1. Ba1 Hg1 Sn1 Sr1 (No. 216): DFT (LDA) volume per atom 32.1 Å^3/atom